Simulation summary

Compound & Space group & Case & Theory & Remark & Result \\
\hline
ZrHfSiGe & Pmm2 & on the lattice of ZrTiSiGe & r²SCAN & - & calculated band gap 0.00 eV \\
WSeTe & P6$_{3}$mc, no. 186 & -1.5% biaxial strain in the (0001) plane & SevenNet-0+D3(BJ) (machine-learned potential) & - & volume 22.1 Å³ per atom \\
Zr2CoGe4 & Cmcm & - & PBE & - & energy of formation -0.58 eV per atom \\
PtMn$_{3}$ & Pm-3m, no. 221 & - & PBEsol & not the ground state & net moment 0.41 μB per atom \\
PtPdGeSi & Pm, no. 6 & +0.8% uniaxial strain along [100] & PBEsol & - & density of states within about 0.2 eV of the Fermi level 0.276 states/eV per atom; energy relative to the unstrained cell 0.373 meV/atom; uniaxial stress, positive in tension 1.118 GPa \\
Ti4Ta3VC8 & C2/m & -1.2% uniaxial strain along [001] & PBE & doubtful: the average over energy may be far from the value at the Fermi level itself, and can even change the other way & density of states within about 0.4 eV of the Fermi level 0.345 states/eV per atom \\
In$_{3}$GaSb$_{4}$ & P-43m, no. 215 & - & SevenNet-0 (machine-learned potential) & - & bulk modulus 37 GPa \\
Co2NiMn & I4/mmm & - & SevenNet-0 (machine-learned potential) & doubtful: it relaxed to a cell whose proportions differ from the given one's by over 8% & shear modulus (Hill average) 40.56 GPa; Young's modulus (Hill average) 107.3 GPa; elastic constant C11 142.4 GPa; elastic constant C12 89.12 GPa; elastic constant C13 83.11 GPa; elastic constant C33 118.2 GPa \\